First-principles data

Calculations on a neutral vacant molybdenum site (Va(Mo)) (site 2 of 4) in ordered W0.375Mo0.625 (Pmmm, no. 47) (32-atom supercell, W-rich conditions) with r²SCAN (remark: doubtful: it includes the strain energy of another functional's geometry) yield a formation energy E_f of 3.56 eV.
With SevenNet-0 (machine-learned potential), we obtain for a neutral indium antisite on the nitrogen site (In(N)) (site 1 of 6) in InGa3Al2N6 (P3m1, no. 156) (36 atoms per supercell, pure elements as reference) a formation energy E_f of 5.56 eV.
Calculations on a neutral vacant oxygen site (Va(O)) (site 6 of 6) in Ba2SrTi3O9 (P4mm, no. 99) (30 atoms per supercell, pure elements as reference) with LDA yield a formation energy E_f of 5.49 eV.
With PW91, we obtain for a neutral phosphorus antisite on the gallium site (P(Ga)) in GaP (R-3m, no. 166) (biaxially strained by +0.75% in the (0001) plane, supercell of 28 atoms, phosphorus-rich) (remark: doubtful: it includes the strain energy of another functional's geometry) a formation energy E_f of 1.50 eV.
With rev-vdW-DF2, we obtain for a neutral Ge interstitial in Sc2Ge2Te5 (P-3m1) (36-atom cell, from the pure elements) a formation energy E_f of 1.09 eV.
Calculations on a neutral vacant silicon site (Va(Si)) in MnP-type PtSi (32-atom supercell, Si-rich conditions) with PET-MAD-S 1.6 (machine-learned potential) yield a formation energy E_f of 0.90 eV.
Calculations on a neutral vacant silicon site (Va(Si)) in MoSiC2 (P63mc, no. 186) (32 atoms per supercell, pure elements as reference) with GGA-PBE yield a formation energy E_f of 3.63 eV.
With r²SCAN+rVV10, we obtain for a neutral C vacancy (site 1 of 3) in Si6C5Ge (Pmm2) (48-atom cell, from the pure elements) a formation energy E_f of 3.72 eV.
With LDA, we obtain for a neutral vacant beryllium site (Va(Be)) (site 2 of 3) in Be3Cu (C2/m, no. 12) (24-atom supercell, Cu-rich conditions) a formation energy E_f of 0.85 eV.
With PET-MAD-S 1.6+D3(BJ) (machine-learned potential), we obtain for a neutral selenium antisite on the tellurium site (Se(Te)) (site 4 of 5) in BiSb3SeTe5 (Cm, no. 8) (30 atoms per supercell, pure elements as reference) a formation energy E_f of -0.08 eV.
With PET-OMat-S (machine-learned potential), we obtain for a neutral vacant selenium site (Va(Se)) in EuY2Se4 (I-42d, no. 122) (28 atoms per supercell, pure elements as reference) a formation energy E_f of 3.56 eV.
With r²SCAN+rVV10, we obtain for a neutral chromium antisite on the tungsten site (Cr(W)) in WCrS2Se2 (P3m1, no. 156) (24 atoms per supercell, pure elements as reference) (remark: doubtful: it includes the strain energy of another functional's geometry) a formation energy E_f of 0.67 eV.
With SevenNet-0 (machine-learned potential), we obtain for a neutral Ti-on-Nb antisite in Ti2TaNbRu4 (P4/mmm) (32-atom cell, from the pure elements) a formation energy E_f of -1.30 eV.
Calculations on a neutral yttrium self-interstitial (Y(i)) in Y2BiO2 (I4/mmm, no. 139) (25 atoms per supercell, pure elements as reference) with r²SCAN+D3(BJ)-ATM (remark: doubtful: it includes the strain energy of another functional's geometry) yield a formation energy E_f of 3.51 eV.
With MACE-MPA-0 (machine-learned potential), we obtain for a neutral hafnium antisite on the tantalum site (Hf(Ta)) in HfTaSi2 (P4/mmm, no. 123) (32 atoms per supercell, pure elements as reference) a formation energy E_f of -1.00 eV.
With RPBE+D3, we obtain for a neutral tellurium antisite on the bismuth site (Te(Bi)) in Bi2Sb2Se3Te3 (P-1, no. 2) (30 atoms per supercell, pure elements as reference) (remark: doubtful: it includes the strain energy of another functional's geometry) a formation energy E_f of 1.30 eV.
Calculations on a neutral Ir vacancy in fcc Ir (Fm-3m) (27-atom cell, from the pure elements) with GGA-PBE (remark: doubtful: it includes the strain energy of another functional's geometry) yield a formation energy E_f of 1.71 eV. In the lab, Ir (Fm-3m) shows a vacancy formation energy of 1.97 eV.
Calculations on a neutral Mg vacancy in rock-salt MgS (Fm-3m) (32-atom cell, Mg-rich) with PET-MAD-S 1.6 (machine-learned potential) yield a formation energy E_f of 5.58 eV.
Calculations on a neutral nitrogen interstitial (N(i)) in fluorite-type CoSi2 (24-atom supercell, Co-rich conditions) with GGA-PBEsol yield a formation energy E_f of 1.40 eV.
With MACE-MPA-0 (machine-learned potential), we obtain for a neutral vacant zirconium site (Va(Zr)) in ZrTaC2 (R-3m, no. 166) (28 atoms per supercell, pure elements as reference) a formation energy E_f of 5.78 eV.
With WC, we obtain for a neutral vacant rubidium site (Va(Rb)) in perovskite-type RbNbO3 (Amm2, no. 38) (30 atoms per supercell, pure elements as reference) (remark: doubtful: it includes the strain energy of another functional's geometry) a formation energy E_f of 4.87 eV.
With PET-OMat-S (machine-learned potential), we obtain for a neutral Ge vacancy (site 1 of 2) in YGe2InTe5 (P3m1) (36-atom cell, from the pure elements) (remark: doubtful: it includes the strain energy of another functional's geometry) a formation energy E_f of 0.53 eV.
With r²SCAN, we obtain for a neutral oxygen self-interstitial (O(i)) in Mg4SnSiO8 (F-43m, no. 216) (28 atoms per supercell, pure elements as reference) (remark: doubtful: it includes the strain energy of another functional's geometry) a formation energy E_f of 1.29 eV.
Calculations on a neutral vacant aluminum site (Va(Al)) in ordered Sc0.75Al0.25N (R-3m, no. 166) (32 atoms per supercell, pure elements as reference) with MACE-MPA-0 (machine-learned potential) yield a formation energy E_f of 6.97 eV.